With r²SCAN, we obtain for a Ga atom (bonded to 5 O; 3.34 Å from the defect) at an O vacancy holding two H (charge 0; as two H on metals; the missing O was bonded to 1 In and 2 Ga; nearest metals Ga at 1.6 Å, In at 2.2 Å, Ga at 2.5 Å, Zn at 2.9 Å and Ga at 3.6 Å) in InGaZnO$_{4}$ in a low-density amorphous state at 5.53 g/cm³ (remark: such values missed their lab check; a learned potential made the glass) a ⁷¹Ga NMR quadrupolar coupling parameter C_Q of 20.1 MHz and a quadrupolar asymmetry parameter η$_{Q}$ of 0.89.